{"compound": "Cl⁻ + WH dissociation channel of isolated WHCl⁻", "method": "ωB97M-V//ωB97X-D3(BJ)", "remark": "not checked against measurements", "ΔE of dissociation at 0 K [eV]": 2.21}